Calculated properties

crystal	symmetry	case	method	remark	result
Sc2Ni2SnTe	P-4m2, #115	temperature: 300	HSE06 hybrid DFT	-	lattice thermal conductivity (LTC) along the highest-LTC direction, HSE06-BTE, 300 K 10.93 W/(m K); mean lattice contribution to the thermal conductivity at 300 K with all elements monoisotopic (Boltzmann equation, HSE06) 11.41 W/(m K); four-phonon scattering rate normalized to the total rate for heat-carrying phonons at 300 K (BTE at the HSE06 level) 4.1 %; thermal-conductivity-weighted median phonon mean free path at 300 K from HSE06 BTE calculations 41.0 nm; κ_lat (a axis, 300 K, HSE06 BTE) 10.93 W/(m K); HSE06 phonon thermal conductivity in the b direction at 300 K from Boltzmann transport theory 10.93 W/(m K)
G-La2Si2O7	P21/c	temperature: 300	HSE06 hybrid DFT	-	lattice thermal conductivity (LTC) along the highest-LTC direction, HSE06-BTE, 300 K 1.50 W/(m K); mean lattice contribution to the thermal conductivity at 300 K with all elements monoisotopic (Boltzmann equation, HSE06) 1.44 W/(m K); four-phonon scattering rate normalized to the total rate for heat-carrying phonons at 300 K (BTE at the HSE06 level) 13.1 %; thermal-conductivity-weighted median phonon mean free path at 300 K from HSE06 BTE calculations 8.1 nm; κ_lat (a axis, 300 K, HSE06 BTE) 1.38 W/(m K); HSE06 phonon thermal conductivity in the b direction at 300 K from Boltzmann transport theory 1.43 W/(m K)
CuPd3O4	Pmna, #53	temperature: 300	HSE06 hybrid DFT	without scattering by spins	lattice thermal conductivity (LTC) along the highest-LTC direction, HSE06-BTE, 300 K 76.02 W/(m K); mean lattice contribution to the thermal conductivity at 300 K with all elements monoisotopic (Boltzmann equation, HSE06) 79.19 W/(m K); κ_lat (a axis, 300 K, HSE06 BTE) 76.02 W/(m K); HSE06 phonon thermal conductivity in the b direction at 300 K from Boltzmann transport theory 66.80 W/(m K); lattice thermal conductivity along the c axis at 300 K (BTE, HSE06) 74.52 W/(m K)
Sr6Ni5O15	R32, #155	temperature: 300	HSE06 hybrid DFT	without scattering by spins	lattice thermal conductivity (LTC) along the highest-LTC direction, HSE06-BTE, 300 K 2.78 W/(m K); mean lattice contribution to the thermal conductivity at 300 K with all elements monoisotopic (Boltzmann equation, HSE06) 2.04 W/(m K); κ_lat (a axis, 300 K, HSE06 BTE) 1.67 W/(m K); HSE06 phonon thermal conductivity in the b direction at 300 K from Boltzmann transport theory 1.67 W/(m K); lattice thermal conductivity along the c axis at 300 K (BTE, HSE06) 2.78 W/(m K)